First-principles data

potassium mercury tin telluride (K₂HgSnTe₄) [No. 121]
functional: HSEsol
V/N: 33.5 Å³ per atom

columbite manganese(II) niobate
functional: Boltzmann equation in the hybrid HSE06
remark: without scattering by spins
highest-to-lowest directional ratio of lattice thermal conductivity κ$_l$ at 300 K obtained by solving the BTE with HSE06: 1.68
κ$_L$ along the lowest-κ$_L$ direction (HSE06, 300 K): 3.66 W/m·K
orientationally averaged κ$_{ph}$ at T = 300 K from the BTE with HSE06 force constants: 4.53 W/m·K